Formula; Case; Functional; Remark; U_eff (q = 0) [eV]; U_eff (q = -1) [eV]
V_O near the a-La₂O₃/a-HfO₂ interface; z = 1.2 Å into a-La₂O₃ (z = 0 at interface 1), bonding neighbors: 1 Hf, 3 La; HSE06 hybrid DFT; "one site in one model; this method missed its lab check"; 0.71; 0.23